Formula	Symmetry	Case	Method	Result
AlHgAg	P-3m1, trigonal	(10-11)-oriented surface	r2SCAN	work function 4.15 eV
Pa3LuN4	R-3m, rhombohedral	-	r2SCAN	magnetic moment 0.00 Bohr magnetons per atom
Cr4LaC4	I4/m, tetragonal	-	r2SCAN	formation energy -0.10 eV per atom
Pb4ZnBeSi4O14	P-4	-	HSE06	calculated smallest valence-to-conduction band separation at the same k-point 4.35 eV